compound & space group & case & functional & remark & result \\
\hline
Al8PNAs2Bi2Sb2 & Pm & - & PET-OMAD-S (machine-learned potential) & - & cell volume per atom 24.9 Å^3/atom \\
wurtzite InAs & - & point defect Ta(In), 4.17% Ta & PBEsol+SOC & doubtful: the moment doesn't fit the electron count, so bands are partly filled on this k-mesh & cell spin magnetic moment 1.727 μB; maximum atom-resolved spin moment 0.852 μB; max. abs. orbital moment on a single atom 0.152 μB \\
CuYSrS3(010) & P2_1/m & 5.8 Å film & r²SCAN & - & surface formation energy 0.99 J/m² \\
Ti5NiSb3 & P63/mcm & Zr substituting for Ti (8-fold site), 1 in 20 & GGA-PBEsol & - & mean density of states in a window of roughly ±0.4 eV centred on EF 0.793 states/eV per atom \\